DFT results

amorphous Si3N4 with 4.3 NH2 and 4.3 NH per nm², Si atom (bonded to 2 H and I, and to N of the surface) of intact adsorbed SiH2I2, coverage 0.86 per nm²
functional: r2SCAN on r2SCAN+rVV10 geometries
remark: one small patch, and a learned potential made the glass; the surface is metastable, as it has a lower form; partly dissociated, with a bond stretched by over 18%
Bader atomic charge q(Si) in the electronic ground state: 2.49 e
Q_Bader of Si (final state, incl. core-hole charge): 1.50 e
ΔN_Bader of the adsorbate (core-hole state minus ground state, overestimates charge transfer): 0.32

substrate-free film of 10 cation layers cut parallel to (0001) from a wurtzite-type AlN crystal (P63mc), 2×2 cell, with 3 × (F⁻ added on the positive face and H⁺ added on the negative face) per 33 Å² cell
functional: PBEsol on r2SCAN+rVV10 geometries
remark: not checked against measurements; sensitive to the arrangement of H
vacuum level difference between the polar faces (positive minus negative): 6.34 eV

an isolated pair of neutral As and Ta atoms, lowest electronic state found, relative to the separate atoms
functional: scalar-relativistic r2SCAN
remark: not checked against measurements
potential energy of interaction with the atoms 0.35 Å apart: 8313.4 eV
potential energy of interaction with the atoms 0.4 Å apart: 5634.1 eV
potential energy of interaction with the atoms 0.45 Å apart: 3956.3 eV
potential energy of interaction with the atoms 0.5 Å apart: 2845.5 eV
potential energy of interaction with the atoms 0.6 Å apart: 1502.4 eV
potential energy of interaction with the atoms 0.7 Å apart: 824.3 eV

pristine W(110), trichloro(cyclopentadienyl)hafnium adsorbed on a full inhibitor layer of acetylacetone (enol) (bound by Hacac → C5H7O2* + ½ H2; 2.7 per nm²), 1.48 nm² cell, gas at 10 Pa
functional: transition-state theory on r2SCAN+rVV10
remark: not checked against measurements; with estimated vibrations
base-10 logarithm of the equilibrium fractional coverage of the intact adsorbate at 250 °C, without reactions: -9.3

Heusler PbPd₂Y, r2SCAN structure
functional: r2SCAN + Boltzmann transport with a constant mean free path
remark: not checked against measurements; the lattice has imaginary phonons at 295 K in one or more functionals
orbital magnetoresistance with the field perpendicular to the current (three-axis average, field × mean free path = 100 T nm): 2.0 %
orbital magnetoresistance with the field perpendicular to the current (three-axis average, field × mean free path = 1000 T nm): 46 %
longitudinal orbital MR (three-axis average, field × mean free path = 100 T nm): 1.5 %
longitudinal orbital MR (three-axis average, field × mean free path = 1000 T nm): 32 %

NiAl in Pm-3m, (201) surface, unreconstructed, vicinal to Al-ended (100), second lowest-energy edge termination in PBEsol at midway chemical potentials, whose least coordinated atom is Al with 6 neighbours, with 0.5 more Al atoms per period than the crystal and its terraces would have
functional: RPBE on rescaled PBEsol geometries
remark: not checked against measurements
γ_surf (chemical potentials midway between the pure elements' limits): 2.2 J/m2

unsupported (011) nanosheet comprising 8 cationic layers of orthorhombic Pca21-Hf₀.₅Zr₀.₅O₂, polar axis c, Hf and Zr in alternate planes, with 1 HF taken up on each face per 37 Å² cell
functional: LDA on r2SCAN+rVV10 geometries
remark: not checked against measurements
polymorph energy of the bulk from which the slab was cut, measured from the monoclinic (P21/c) bulk: 43.3 meV per cation

isolated V⁰–Cs⁰ atom pair, lowest electronic state found, relative to the separate atoms
functional: scalar-relativistic MP2
remark: not checked against measurements
potential energy of interaction with the atoms 0.4 Å apart: 3814.7 eV
potential energy of interaction with the atoms 0.45 Å apart: 2767.8 eV
potential energy of interaction with the atoms 0.5 Å apart: 2017.3 eV
potential energy of interaction with the atoms 0.6 Å apart: 1100.4 eV
potential energy of interaction with the atoms 0.7 Å apart: 649.0 eV
potential energy of interaction with the atoms 0.8 Å apart: 409.4 eV

methylated amorphous SiO₂ with 2.8 × 10¹⁴ Si-CH₃/cm² and 1.4 × 10¹⁴ OH/cm² (SiOCH model), chlorotrimethylsilane adsorbed, 1.45 nm² cell
functional: r2SCAN+rVV10
remark: one patch of a glass that a learned potential made; the slab may have a lower form
Δμ per cell on adsorption (positive for positive end outward): 0.11 e Å
shift in the adsorption energy due to zero-point vibrations: 0.02 eV
harmonic adsorption entropy at 250 °C and 1 bar: -156 J/(mol K)

the gas-phase reaction ScCp2(OSiMe3) → ScCp2 + OSiMe3
functional: r2SCAN-D4//PBE0-D3(BJ)
remark: not checked against measurements
BDE at 298 K: 502.2 kJ mol⁻¹

SiCl₂/Si(100) adsorption system, bare p(2×2) substrate with buckled dimers, coverage 0.85 per nm², intact
functional: r2SCAN+rVV10
remark: at best metastable, as a reacted form is lower in r2SCAN+rVV10
nearest adsorbate Si–surface Si bond distance: 2.31 Å
largest change in Si-Cl bond length on adsorption: -0.032 Å

aminated monoclinic HfO2(001), with 3.8 bridging NH2 and 3.8 bridging OH per nm², reaction NH2* + aniline → NHPh* + NH3, 1.06 nm² cell
functional: r2SCAN+rVV10
remark: the slab has a lower form
d_TS(H–N) of the bond formed in the reaction: 1.22 Å
d_TS(Hf–N) of the bond formed in the reaction: 2.31 Å
d_TS(N–H) of the bond cleaved in the reaction: 1.40 Å
Hf-N interatomic distance at the TS geometry (shorter of two bonds broken in the reaction): 2.48 Å
longer of the two scissile Hf–N bond lengths in the TS geometry: 2.51 Å
lower limit of the transition-state imaginary frequency: 828 cm^-1

interstitial hydrogen in amorphous indium zinc oxide (In:Zn = 1:5), charge 0, with H bonded to Zn at 1.69 Å, Zn at 1.73 Å, and 2.31 Å from the nearest O
functional: r²SCAN
remark: a learned potential made the glass
Bader charge of the hydrogen atom: -0.27 e

Ga2O3 in C2/m, cleavage on the (-111) plane, β-gallia-type structure, axes b < c < a, β = 104°, cut between atomic planes 0.30 Å apart, with O outermost on both sides
functional: HSE06 on r2SCAN geometries
remark: not checked against measurements
relaxed work of separation W_sep in the 1×1 surface cell (both surfaces combined): 2.78 J/m2

CoB (cobalt boride) in Pnma
functional: optB88-vdW//rev-vdW-DF2
remark: not checked against measurements
harmonic-level free energy change on formation from the elements at 200 °C: -0.352 eV per atom
harmonic-level free energy change on formation from the elements at 300 °C: -0.352 eV per atom
harmonic-level free energy change on formation from the elements at 400 °C: -0.352 eV per atom

OH-terminated α-Al₂O₃(0001) with 15.3 bridging OH nm⁻², band of the Al-O stretch of OH bonded to two Al (3 modes per cell) at the reacting site after the step O-H* + Hf(MeCp)2Me(OMe) → O-Hf(MeCp)2(OMe)* + CH4, 1.4 nm² cell
functional: rev-vdW-DF2
remark: such values missed their lab check in r2SCAN+rVV10; the product may have lower forms
harmonic vibrational frequency (intensity-weighted average): 703 cm^-1